Calculated properties

formula	space group	case	theory	result
Sc4PAsBi2	Imma	C2/m order with 46% unlike pairs	PET-MAD-S 1.6 (machine-learned potential)	formation energy -1.24 eV/atom
Cu4Ti3	I4/mmm, No. 139	ε_biax = +2.4% in the (001) plane, all other strains zero	PET-OMat-S (machine-learned potential)	energy relative to the unstrained cell 13.65 meV/atom; mean in-plane stress, positive in tension 6.193 GPa
ordered Ti1.5Hf1.5V	Immm, No. 71	at 12 GPa	r²SCAN	lattice constant a 3.218 Å; lattice constant b 4.478 Å; lattice constant c 18.28 Å; density 9.845 g/cm³; mean distance to the nearest neighbour 2.642 Å; shortest distance from Ti to its first shell of neighbours 2.559 Å
Zr5S4	I4/m, No. 87	ε_biax = +1.5% in the (001) plane, all other strains zero	r²SCAN	mean distance to the nearest neighbour 2.656 Å; shortest distance from Zr to its first shell of neighbours 2.647 Å; longest distance from Zr to its first shell of neighbours 3.049 Å